Calculated properties

Formula, Space group, System, Theory, Remark, Vacuum work function [eV]
Ta5Nb2Co6(10-11), "R-3m, #166", 4.2 Å thin film, DFT-PBEsol, -, 4.2
SrMgGa4, P-6m2, "(11-20) surface, 11.0 Å film", DFT-HSE06, -, 3.6
ScRuCoP2(100), "I-4m2, #119", 3.8 Å thin film, DFT-r2SCAN, -, 4.4
BaRhIrSn2, I-4m2, "(100) surface, 6.7 Å film", r2SCAN+SOC, -, 3.5
Hf2ZrNbS8, "Pm, #6", "isolated sheet, 1L", r2SCAN+rVV10+SOC, -, 5.5
Ti2TaRu6Al3(10-10), "P-3m1, #164", 7.4 Å thin film, r2SCAN+SOC, -, 4.1
Sc3Ga, -, "(10-10) film, about 11 Å thick", DFT-HSE06, -, 3.3
Ru3CoAl4(100), "I4/mmm, #139", 6.2 Å thin film, vdW-DF-cx, -, 4.7
Cr2Al(10-10), "P-3m1, #164", 10.5 Å thin film, DFT-r2SCAN, doubtful, 3.6
zirconium dodecaboride (ZrB12), "Fm-3m, #225", "(001) slab, 3.7 Å thin film", sX-LDA, -, 6.2
Cu11Al(10-10), "P-62m, #189", 3.8 Å thin film, DFT-PBEsol, doubtful, 4.5
Co2ZnAl3, P4/mmm, "(101) surface, 10.9 Å film", N12, doubtful, 3.8
V3Mo3Si2, R32, "(10-10) surface, 9.7 Å film", DFT-PBEsol, -, 4.2
Ni2AuSn4(10-11), "R-3m, #166", 10.9 Å thin film, SG4, -, 4.2
SrRuPF(100), "P4/nmm, #129", 6.0 Å thin film, HISS, -, 3.6
Hf3P, Cmcm, "(010) surface, 10.2 Å film", DFT-r2SCAN, -, 4.0
YMnVSi2(100), "I-4m2, #119", 5.7 Å thin film, DFT-r2SCAN, doubtful, 4.1
Sr4Pt2Au, R-3m, "(0001) surface, 8.5 Å film", DFT-HSE06, -, 2.6
Sc2Pd2Ga(100), "Immm, #71", 8.5 Å thin film, DFT-r2SCAN, -, 4.1
CsCl-type VRu(110), -, 4.2 Å thin film, SOGGA, -, 4.7
Mg2GaAl2(100), "P2/m, #10", 13.0 Å thin film, rMS-RPBEl, -, 3.6
Au3Ag2In2, C2/m, "(110) surface, 7.6 Å film", DFT (LDA), -, 4.5
MgAg2Cu(100), "I4/mmm, #139", 8.0 Å thin film, TM, -, 4.1
LuPdAl, P-62m, "(10-10) surface, 18.6 Å film", DFT-r2SCAN, -, 3.4
La3NTeSe(110), "P21/m, #11", 3.8 Å thin film, DFT (LDA), -, 2.9
Nb7Ir6, R-3m, "(10-11) surface, 13.4 Å film", DFT-HSE06, -, 4.4
IrNiCuAl, -, "(110) film, about 8 Å thick, with Co for the outermost Al", DFT-r2SCAN, -, 5.0
TiPt5, -, "(100) film, about 10 Å thick", vdW-DF-cx, -, 5.0
Sc3CoIn2(110), "P4/mmm, #123", 4.5 Å thin film, vdW-DF2, -, 3.4
Y2SnN(11-20), "R-3m, #166", 3.5 Å thin film, DFT (LDA), -, 2.9
CaPt2GeSi(100), "P4/nmm, #129", 10.6 Å thin film, vdW-DF3-opt2, -, 4.3
Rb2Pt3S4(110), "Fmmm, #69", 8.3 Å thin film, HISS+SOC, -, 4.5